r2SCAN run on U₂NpZrN₄ [#10] finished: average Bader charge of U = 1.75 e, average Bader charge of Np = 1.64 e, average Bader charge of Zr = 2.00 e, average Bader charge of N = -1.79 e
r2SCAN run on LaNiCu [#51] finished: average Bader charge of La = 1.42 e, average Bader charge of Ni = -0.79 e, average Bader charge of Cu = -0.63 e